{"compound": "Mo0.75V0.25O2", "space_group": "P42/mnm", "system": "statistically disordered mixed crystal", "method": "r2SCAN+U", "mean abs. μ_spin in Mo spheres [μ_B]": 1.17, "mean abs. μ_spin in V spheres [μ_B]": 1.09, "mean abs. μ_spin in O spheres [μ_B]": 0.06}
{"compound": "Y0.375Gd0.625TiO3", "space_group": "Pnma", "system": "statistically disordered mixed crystal", "method": "r2SCAN+U", "mean abs. μ_spin in Gd spheres [μ_B]": 6.82, "mean abs. μ_spin in Ti spheres [μ_B]": 0.67}
{"compound": "Cr0.5Mn0.5As", "space_group": "P63/mmc", "system": "statistically disordered mixed crystal", "method": "r2SCAN", "mean abs. μ_spin in Mn spheres [μ_B]": 3.76, "mean abs. μ_spin in Cr spheres [μ_B]": 3.10, "mean abs. μ_spin in As spheres [μ_B]": 0.20}
{"compound": "Ni1.5Zn0.5P2O7", "space_group": "C2/m", "system": "random alloy", "method": "r2SCAN+U", "mean abs. μ_spin in Ni spheres [μ_B]": 1.73}
{"compound": "Pb0.938Fe0.062S", "space_group": "Fm-3m", "system": "statistically disordered mixed crystal", "method": "r2SCAN+rVV10", "mean abs. μ_spin in Fe spheres [μ_B]": 3.37}
{"compound": "V1.5Cr0.5O3", "space_group": "C2/c", "system": "statistically disordered mixed crystal", "method": "r2SCAN+U", "mean abs. μ_spin in V spheres [μ_B]": 1.45, "mean abs. μ_spin in Cr spheres [μ_B]": 2.39}
{"compound": "In1.5Gd0.5O3", "space_group": "Ia-3", "system": "statistically disordered mixed crystal", "method": "r2SCAN", "mean abs. μ_spin in Gd spheres [μ_B]": 6.83}
{"compound": "CoPt0.75Sn0.25F6", "space_group": "R-3", "system": "statistically disordered mixed crystal", "method": "r2SCAN+U", "mean abs. μ_spin in Co spheres [μ_B]": 2.64}
{"compound": "Gd1.75Y0.25WO6", "space_group": "P212121", "system": "statistically disordered mixed crystal", "method": "r2SCAN", "mean abs. μ_spin in Gd spheres [μ_B]": 6.86}
{"compound": "Mn0.75Ga0.25Pd2", "space_group": "Pnma", "system": "statistically disordered mixed crystal", "method": "r2SCAN", "mean abs. μ_spin in Mn spheres [μ_B]": 4.13}
{"compound": "Mo0.5Ge0.5O2", "space_group": "P42/mnm", "system": "statistically disordered mixed crystal", "method": "r2SCAN+U", "mean abs. μ_spin in Mo spheres [μ_B]": 1.13}
{"compound": "Sn0.619Mo0.381S2", "space_group": "P-3m1", "system": "statistically disordered mixed crystal", "method": "r2SCAN+rVV10", "mean abs. μ_spin in Mo spheres [μ_B]": 0.56}
{"compound": "CaFe0.5Mg0.5Si2O6", "space_group": "C2/c", "system": "random alloy", "method": "r2SCAN+U", "mean abs. μ_spin in Fe spheres [μ_B]": 3.45}
{"compound": "Ti0.75Ta0.25Fe2", "space_group": "P63/mmc", "system": "statistically disordered mixed crystal", "method": "r2SCAN", "mean abs. μ_spin in Ti spheres [μ_B]": 0.98, "mean abs. μ_spin in Ta spheres [μ_B]": 0.47, "mean abs. μ_spin in Fe spheres [μ_B]": 2.50}
{"compound": "V0.75Fe0.25", "space_group": "Im-3m", "system": "statistically disordered mixed crystal", "method": "r2SCAN", "mean abs. μ_spin in Fe spheres [μ_B]": 2.03, "mean abs. μ_spin in V spheres [μ_B]": 0.50}
{"compound": "Ti3Te2Se2", "space_group": "C2/m", "system": "statistically disordered mixed crystal", "method": "r2SCAN+rVV10", "mean abs. μ_spin in Ti spheres [μ_B]": 0.77}
{"compound": "Ru0.25Ti0.75O2", "space_group": "P42/mnm", "system": "statistically disordered mixed crystal", "method": "r2SCAN", "mean abs. μ_spin in Ru spheres [μ_B]": 1.01}
{"compound": "LuV0.25Ni0.75O3", "space_group": "Pnma", "system": "statistically disordered mixed crystal", "method": "r2SCAN+U", "mean abs. μ_spin in Ni spheres [μ_B]": 1.47, "mean abs. μ_spin in V spheres [μ_B]": 0.10}
{"compound": "BaMo0.5Sn0.5(PO4)2", "space_group": "P-1", "system": "statistically disordered mixed crystal", "method": "r2SCAN+U", "mean abs. μ_spin in Mo spheres [μ_B]": 1.11}
{"compound": "GdTi0.375Ga0.625O3", "space_group": "Pnma", "system": "statistically disordered mixed crystal", "method": "r2SCAN+U", "mean abs. μ_spin in Gd spheres [μ_B]": 6.85, "mean abs. μ_spin in Ti spheres [μ_B]": 0.65}
{"compound": "Nb0.25Cr0.75", "space_group": "Im-3m", "system": "statistically disordered mixed crystal", "method": "r2SCAN", "mean abs. μ_spin in Cr spheres [μ_B]": 2.46, "mean abs. μ_spin in Nb spheres [μ_B]": 0.50}
{"compound": "YTi0.75Fe0.25O3", "space_group": "Pnma", "system": "statistically disordered mixed crystal", "method": "r2SCAN+U", "mean abs. μ_spin in Ti spheres [μ_B]": 0.44, "mean abs. μ_spin in Fe spheres [μ_B]": 3.40}
{"compound": "Mo1.5Co0.5B", "space_group": "I4/mcm", "system": "statistically disordered mixed crystal", "method": "r2SCAN", "mean abs. μ_spin in Co spheres [μ_B]": 1.36}
{"compound": "Mg0.75Mn0.25Te", "space_group": "P63mc", "system": "statistically disordered mixed crystal", "method": "r2SCAN+rVV10", "mean abs. μ_spin in Mn spheres [μ_B]": 4.40}